PBEsol predicts that Ir substituting for Fe in FeAs2 (Pnnm) (1 in 8) has a substitution energy of -0.11 eV.
r2SCAN gives an O substitutional on N (site 3 of 3) in Zr6CN3 (#146) (substituted fraction x = 1/9) a substitution energy of -2.07 eV.
LDA predicts that a Cd substitutional on Li (site 1 of 2) in WSnLi2O6 (#146) (substituted fraction x = 1/8) (remark: doubtful: it includes the strain energy of another functional's geometry) has a substitution energy of 3.54 eV.
LDA predicts that a Re substitutional on Mo in ordered W0.5Mo0.5S2 (#187) (substituted fraction x = 1/4) (remark: doubtful: it includes the strain energy of another functional's geometry) has a substitution energy of 1.91 eV.